DFT results

* LaCo2Pt2Si in Cmmm, No. 65: DFT (LDA) (remark: doubtful: it includes the strain energy of another functional's geometry) ΔH_mix relative to LaPt4Si (Cmmm) and LaCo4Si (Cmmm) -85.09 meV per atom